First-principles data

| Compound | Symmetry | System | Theory | Calculated bandgap energy [eV] |
|---|---|---|---|---|
| monoclinic Pd$_5$Se(100) surface | C2/m | t$_{film}$ = 3.8 Å | hybrid DFT (HSE06) | 0.00 |
| Ag2GaBS4 | C2 | - | hybrid DFT (HSE06) | 2.83 |
| SrHN | Pnma | (001) surface, 11.1 Å film | HSEsol | 2.09 |
| rhombohedral Mo$_6$Ni$_7$(10$\bar{1}$1) surface | R$\bar{3}$m | t$_{film}$ = 8.0 Å | r2SCAN+rVV10 | 0.00 |
| orthorhombic LaPd$_2$Au(001) surface | Pmma | t$_{film}$ = 13.7 Å | vdW-DF | 0.00 |
| Ta4Re3Ir | Pmmm | - | DFT-LDA | 0.00 |
| TiAg | - | (101)-oriented film, with a thickness of about 14 Å | hybrid DFT (HSE06) | 0.00 |
| trigonal Sr$_2$Ni$_4$GeSi | P$\bar{3}$m1 | - | HISS | 0.00 |